{"compound": "Li2 O15 V6", "space_group": "C2/m, #12", "method": "r²SCAN+U", "mean Bader basin volume V_Bader of Li [Å³]": 3.9, "mean Bader basin volume V_Bader of V [Å³]": 6.7, "mean Bader basin volume V_Bader of O [Å³]": 14.1}
{"compound": "CoCu3Be4", "space_group": "P4/mmm", "method": "r2SCAN meta-GGA", "Co–Be nearest-neighbor distance [Å]": 2.20, "Cu–Be nearest-neighbor distance [Å]": 2.29}
{"compound": "Br9 Cs2 Rb1 Sb2", "space_group": "P3̄m1, #164", "method": "r²SCAN+rVV10", "mean Bader basin volume V_Bader of Cs [Å³]": 39.4, "mean Bader basin volume V_Bader of Rb [Å³]": 32.9, "mean Bader basin volume V_Bader of Sb [Å³]": 19.9, "mean Bader basin volume V_Bader of Br [Å³]": 39.6}
{"compound": "K1 Li1 S1", "space_group": "P6₃/mmc, #194", "method": "r2SCAN meta-GGA", "volume per atom [Å3/atom]": 22.7}
{"compound": "Ge1 Mn2 O6 Zn1", "space_group": "R3, #146", "method": "r²SCAN+U", "Ge 4p orbital occupancy per atom": 0.9, "centroid of the occupied Ge 4p PDOS (E_VBM = 0) [eV]": -5.99, "O 2p orbital occupancy per atom": 5.1, "centroid of the occupied O 2p PDOS (E_VBM = 0) [eV]": -4.18}
{"compound": "PbInNpBr6", "space_group": "P-31c", "method": "HSE06 hybrid DFT", "computed energy gap [eV]": 3.47}
{"compound": "Ca1 Cd2 F8 Sr1", "space_group": "I4̄m2, #119", "method": "r2SCAN meta-GGA", "effective mass of electrons [m₀]": 0.54}
{"compound": "LaNi2In3", "space_group": "P6/mmm", "method": "r2SCAN meta-GGA", "bare plasma frequency ω_pl [eV]": 2.90, "rms Fermi velocity ⟨v_F²⟩^(1/2) [×10⁵ m/s]": 3.93, "ρλ [×10⁻¹⁶ Ω m²]": 25.6, "lowest plasma frequency ω_p [eV]": 2.67, "maximum plasma frequency [eV]": 3.31, "resistivity scaling figure of merit ρλ for the best axis [×10⁻¹⁶ Ω m²]": 20.8}